Simulation summary

Crystal & Symmetry & Case & Functional & Remark & Result \\
\hline
Ru2CoAl3 & P-3m1 & (11-20) surface, 10.4 Å film & r²SCAN & doubtful & mean nearest-neighbour distance 2.514 Å; height difference between the highest and lowest nuclei in the film 8.403 Å; shortest interatomic distance 2.481 Å \\
Nb6Mo5Ru & Immm & - & HISS & - & calculated E_gap 0.00 eV \\
NiAsO2 & P1 & - & r²SCAN & not the ground state & maximum site-projected spin moment 1.616 μ_B \\
NbWMoSe6 & Cm & - & r2SCAN+D3(BJ) & - & lattice parameter along the a axis 12.90 Å; lattice parameter b 3.363 Å; cell parameter along the c axis 10.06 Å; calculated density 7.500 g/cc; mean nearest-neighbour distance 2.534 Å; ∠(a, c) of the conventional cell 120.8 degrees \\
In4NPAs2 & Pmm2 & Ge substituting for P, 1 in 4 & MS-PBEl & doubtful: it includes the strain energy of another functional's geometry & ΔE_sub 1.27 eV \\
CdZn2S2Te & Imm2 & - & optPBE-vdW & doubtful: it includes the strain energy of another functional's geometry & formation energy from the elements -0.67 eV per atom \\
ZrNb2VN4 & Pmm2 & - & AM05 & - & average DOS within approximately ±0.4 eV of the Fermi level 0.412 states/eV per atom \\
ScZrGa4 & F-43m & Ti substituting for Zr, 1 in 4 & HSEsol & - & average DOS within approximately ±0.4 eV of the Fermi level 0.333 states/eV per atom \\
Li2HgHF6 & C2/m & - & r²SCAN & - & formation energy from the elements -2.11 eV per atom \\
cobalt aluminide & P3m1 & (11-20) surface, 5.3 Å film & HSE06 & - & workfunction 4.15 eV \\
Hf2Ge & I4/mcm & ruthenium atom occupying a hafnium lattice site, 1 in 16 & r²SCAN & - & average DOS within approximately ±0.4 eV of the Fermi level 0.462 states/eV per atom \\
Cs2KZrOF5 & I4mm & neutral hydrogen at an interstitial site, 30-atom cell, from the pure elements & r²SCAN & - & formation energy E_f 2.05 eV \\